When Fe3Co2Ni (space group P4/mmm) (-3.6% biaxial strain in the (001) plane) is calculated with PBEsol, the mean atomic volume is 11.1 Å³ per atom.